SnAuAg6 (P-6m2, No. 187) / r2SCAN / theoretical SOC-corrected band gap: 0.00 eV
Zn2AgPt (Pmmm, No. 47) / r2SCAN / theoretical SOC-corrected band gap: 0.00 eV
BiLaSe (P4/nmm, No. 129) / HSE06 / theoretical SOC-corrected band gap: 0.00 eV
Ba3Cu4Sb4 (C2/m) / r2SCAN+rVV10 / theoretical SOC-corrected band gap: 0.00 eV
AuPt2Ca5 (I4/mcm, No. 140) / r2SCAN / theoretical SOC-corrected band gap: 0.00 eV
PtGeTe (Pmn2_1, No. 31) / HSE06 / theoretical SOC-corrected band gap: 0.00 eV
SnPdRh2 (P4/mmm, No. 123) / r2SCAN / theoretical SOC-corrected band gap: 0.00 eV
SnCu8Mg3 (R3m, No. 160) / r2SCAN / theoretical SOC-corrected band gap: 0.00 eV